Computed values

DFT-PBEsol run on Ga₅AlP₄Sb₂ (No. 25) (remark: doubtful: the gap is so narrow that the bands may be inverted) finished: harmonic mean of the directional hole effective masses = 0.236 m_e
optB88-vdW run on C₃H₆N₁₀O₃ (No. 1) finished: harmonic mean of the directional hole effective masses = 1.924 m_e
DFT-PBEsol run on Rb₂KNbO₄ (No. 121) finished: harmonic mean of the directional hole effective masses = 2.956 m_e, polycrystalline shear modulus in the Voigt-Reuss-Hill approximation = 9.07 GPa, polycrystalline Young's modulus (Hill) = 24.88 GPa, stiffness matrix element C11 = 39.69 GPa, stiffness matrix element C12 = 24.99 GPa
revTPSS run on BaHfPb2O6 (P4mm) (remark: doubtful) finished: harmonic mean of the directional hole effective masses = 0.664 m_e